Calculated properties

Crystal & Symmetry & Case & Method & Remark & Result \\
\hline
aluminium & Fm-3m, no. 225 & cleavage fracture along a (111) sheet of N_i defects, 3.63 N per nm² or 1 per 4 primitive cells of the plane, neutral cell, cut between atomic planes 2.30 Å apart & r²SCAN & not checked against measurements & change in rigid work of separation per N atom relative to the pure crystal -0.32 eV; critical cleavage stress σ_c for rigid separation 14.4 GPa; relative change in peak traction with respect to the pure crystal 5.5 % \\
elemental rhodium & Fm-3m, no. 225 & cleavage fracture along a (111) sheet of N_i defects, 4.0 N per nm² or 1 per 4 primitive cells of the plane, neutral cell, cut between atomic planes 2.19 Å apart & PBEsol on rescaled r²SCAN geometries & not checked against measurements; may be of another magnetic state & change in rigid work of separation per N atom relative to the pure crystal -1.82 eV; rigid-block cohesive strength estimated at the separation of maximum traction in r2SCAN 32.5 GPa; relative change in cohesive strength vs. the pure crystal (estimated at the r2SCAN peak-stress separation) -14.1 % \\